Simulation summary

Formula  Case  Functional  Remark  Result
pristine (0001) facet of α-phase Al2O3  surface Al atom (bonded to 3 O, and to Cl of the adsorbate; 0.6 Å above the adsorbate-free surface's top heavy atom) beside reacted HCl (split into Cl (on Al) and H (on O)), adsorption density 0.73 nm⁻²  HSE06 ΔSCF on r²SCAN+rVV10 geometries  its lab check passed, but had no case like this; other products may be lower  XPS chemical shift of Al 2p3/2 from the substrate component 0.06 eV
pristine NiAl (110) facet  surface Al atom (bonded to 6 Ni and 2 Al, and to F of the adsorbate; 0.2 Å above the adsorbate-free surface's top heavy atom; one of 2 alike) beside intact adsorbed TaF5, adsorption density 1.08 nm⁻²  RPBE ΔSCF on r²SCAN+rVV10 geometries  its lab check passed, but had no case like this  XPS chemical shift of Al 2p3/2 from the substrate component 0.51 eV
AlN(10-10) fully covered with Al-NH2 and N-H groups (one NH2 per top Al, one H per top N)  Al atom (in C2H7AlN; bonded to N and C, and to 2 N of the surface) of the adsorbed product of the step N-AlEt2* + NH3 → N-AlEt(NH2)* + C2H6 (earlier: AlEt3 monomer binds at N-H and loses Et as C2H6), adsorption density 1.08 nm⁻²  HSE06 ΔSCF on r²SCAN+rVV10 geometries  not checked against measurements; the product may have lower forms  XPS chemical shift of Al 2p3/2 relative to aluminum bonded to 3 C in gaseous triethylaluminum (TEA) -1.70 eV
bare RuAl(110)  surface Al atom (bonded to 6 Ru and 4 Al, and to Ru of the adsorbate; 0.3 Å below the adsorbate-free surface's top heavy atom) beside intact adsorbed (benzene)(1,3-cyclohexadiene)ruthenium, coverage 1.00 per nm²  PBEsol ΔSCF on r²SCAN+rVV10 geometries  its lab check passed, but had no case like this; partly dissociated, with a bond stretched by over 18%; at best metastable, as a reacted form is lower  XPS chemical shift of Al 2p3/2 from the substrate component -0.13 eV
non-crystalline SiO2 carrying 4.1 Si-CH3 terminations per nm² of surface  Al atom (in C2H6Al; bonded to 2 C, and to O of the surface) of reacted AlMe3 (split into C2H6Al (on O) and CH3 (on Si)), adsorption density 0.69 nm⁻²  r²SCAN ΔSCF on r²SCAN+rVV10 geometries  not checked against measurements; one small patch, and a learned potential made the glass; other products may be lower  Al 2p3/2 XPS binding energy relative to that of Al with 3 C neighbours in trimethylaluminium vapour -0.11 eV; initial-state part of the Al 2p3/2 shift (relative to Al bonded to 3 C in gaseous AlMe3) 0.56 eV; final-state (screening) part of the Al 2p3/2 shift (relative to Al bonded to 3 C in gaseous AlMe3) -0.67 eV
bare Al(111) slab  Al atom (bonded to 3 Cl, and to Al of the surface) of intact adsorbed AlCl3, adsorption density 0.91 nm⁻²  r²SCAN ΔSCF on r²SCAN+rVV10 geometries  not checked against measurements  Al 2p3/2 binding energy shift relative to Al bonded to 3 Cl in gas-phase AlCl3, with the work function of the adsorbate-free surface added -4.55 eV; Al 2p3/2 BE shift due to initial-state effects, relative to Al with bonds to 3 Cl in AlCl3 vapor, with the adsorbate-free surface's WF added -1.37 eV; core-hole screening part of ΔE_B(Al 2p3/2) relative to Al coordinated by 3 Cl in AlCl3(g), with the adsorbate-free work function Φ added -3.18 eV